Computed values

At the DFT-r2SCAN level, an O atom (bonded to 1 In and 2 Ga; 2.91 Å from the defect) at interstitial H (charge -1; as H on metal; nearest metals In at 1.8 Å, In at 2.0 Å, Ga at 3.0 Å, Ga at 3.0 Å and In at 3.1 Å) in amorphous InGaZnO4 (remark: not checked against measurements; a learned potential made the glass; usually not the lowest form at this charge; includes a lasting rearrangement of the glass; without the cell's charged background, about 0.2 eV higher per unit of positive charge; with the core hole its sign may differ) shows an initial-state contribution to the O 1s binding energy shift from the average over O atoms in the defect-free film of -0.22 eV and an initial-state contribution to the O 1s binding energy shift, referenced to the same atom with no defect present of -0.26 eV. According to DFT-r2SCAN, an O atom (bonded to 1 In, 1 Ga and 1 Zn; 3.41 Å from the defect) at an O vacancy (charge +2; the missing O was bonded to 2 In and 2 Zn; nearest metals In at 2.0 Å, Zn at 2.4 Å, In at 2.5 Å, Zn at 3.2 Å and Zn at 3.3 Å) in amorphous phase of In-Ga-Zn-O with 1:1:2 cation stoichiometry (remark: not checked against measurements; a learned potential made the glass; includes a lasting rearrangement of the glass; without the cell's charged background, about 0.2 eV higher per unit of positive charge; with the core hole its sign may differ) has an initial-state contribution to the O 1s binding energy shift from the average over O atoms in the defect-free film of -0.20 eV and an initial-state contribution to the O 1s binding energy shift, referenced to the same atom with no defect present of 0.18 eV.